Simulation summary

Formula & Space group & Functional & Remark & Result \\
\hline
CrNiAs & P-62m & PBE & doubtful & density of states N(E) averaged over approximately E$_{F}$ ± 0.2 eV 0.445 states/eV per atom; spin polarization ratio near the Fermi energy 42.23 % \\
B11 AgZr & #129 & PBE & - & density of states N(E) averaged over approximately E$_{F}$ ± 0.2 eV 0.579 states/eV per atom; average Fermi velocity 4.819 10⁵ m/s; isotropically averaged Drude plasma energy 4.431 eV; unscreened plasma energy in the basal plane 4.541 eV; c-axis Drude plasma frequency 4.202 eV; ρ × λ (directional average) 13.21 10⁻¹⁶ Ω m² \\